First-principles data

r2SCAN+rVV10 gives Bi2O3-Nb2O5-TiO2 glass (molar ratio 60.7:17.9:21.4) (remark: a learned potential made the glass) a specific heat capacity in the harmonic approximation at 100 K of 0.147 kJ/(kg K), a specific heat capacity in the harmonic approximation at 150 K of 0.200 kJ/(kg K), a specific heat capacity in the harmonic approximation at 200 K of 0.238 kJ/(kg K), a specific heat capacity in the harmonic approximation at 250 K of 0.266 kJ/(kg K), a specific heat capacity in the harmonic approximation at 300 K of 0.286 kJ/(kg K) and a specific heat capacity in the harmonic approximation at 400 K of 0.311 kJ/(kg K).
r2SCAN+rVV10 predicts that Te50Ge26Se24 glass (remark: a learned potential made the glass; its conductivities tend to be high) has a 300 K min. thermal conductivity (Cahill-Pohl) of 0.24 W/m·K, a Cahill minimum lattice thermal conductivity κ_min at high temperature of 0.24 W/m·K, a compressional wave velocity of 2.16 km/s and a v_T of 1.17 km/s.
r²SCAN gives amorphous Ta75Hf7Te18 oxide (remark: a learned potential made the glass) a DC dielectric constant of 18.474.
r2SCAN with HSE06's shift gives SiO2-Al2O3-Y2O3-B2O3 glass (molar ratio 78.8:7.9:7.9:5.5) (remark: a learned potential made the glass) a calculated Tauc gap of 6.712 eV and a refractive index at a wavelength of 633 nm of 1.561.
r²SCAN gives Cu56B22P22 glass (remark: a learned potential made the glass) a ρ_KG(300 K) of 286 uOhm cm.
r2SCAN+rVV10 gives amorphous Si63Al27B10 oxide (remark: a learned potential made the glass) a specific heat capacity in the harmonic approximation at 500 K of 0.999 kJ/(kg K) and a specific heat capacity in the harmonic approximation at 600 K of 1.07 kJ/(kg K).
r²SCAN predicts that W55B40Ta5 glass (remark: a learned potential made the glass; not converged) has a thermopower at 300 K of -5.4 μV/K.
HSE gives Si0.63La0.2Al0.17O0.91N0.6 glass (remark: a learned potential made the glass) a calculated electronic band gap taking tail states into account of 4.497 eV.